Formula  Space group  Case  Functional  Average nearest-neighbor distance [angstrom]  Mean first-shell distance at the Bi site [angstrom]
InBBi2  #160  lattice fixed to that of InBSb2  PBE  2.474  2.434